DFT results

Task: estimate the HSE06 result for tetragonal Pb4RhIr (No. 123).
Answer: near-Fermi-level density of states (DOS, window half-width ≈ 0.2 eV) 0.337 states/eV per atom

Q: What does HSE06 give for monoclinic La4PTe2S (No. 10)?
A: The mean atomic volume is 29.9 Å³/atom.

Task: estimate the B1WC result for hexagonal AgKRbSb (No. 187).
Answer: calculated Eg (direct) 0.411 eV

Q: What does rev-vdW-DF2 give for trigonal Mn2GeCl6 (No. 162)?
A: The density is 3.116 g cm⁻³, the nearest-neighbor distance averaged over all atoms is 2.551 Å, the a-axis lattice constant is 6.483 Å, the c-axis length is 5.785 Å and the ⟨dNN⟩ (Cl site, 3-fold coordination) is 2.581 Å.

Task: estimate the PBEsol result for orthorhombic NiPtPd2Si4 (No. 38).
Answer: formation energy from the elements -0.58 eV atom⁻¹

Q: What does SOGGA give for tetragonal AuLa3N3 (No. 123) (+2.25% uniaxial deformation along [100])?
A: The near-Fermi-level density of states (DOS, window half-width ≈ 0.2 eV) is 0.263 states/eV per atom, the energy relative to the unstrained structure is 4.170 meV per atom and the σ_uniaxial (tensile > 0) is 3.449 GPa.

Task: estimate the PBEsol+DMFT result for Mn3Fe2Ni2 (Imm2) (at 20 GPa).
Answer: long-time d-shell moment in the paramagnet (maximum over sites) 0.788 μ_B, largest instantaneous d-shell magnetic moment 2.109 μ_B and quasiparticle mass enhancement 1.754

Q: What does SevenNet-0 (machine-learned potential) give for cubic SnP2 (No. 205) (remark: without LO-TO splitting)?
A: The maximum zone-center phonon frequency (no LO-TO splitting) is 407 1/cm.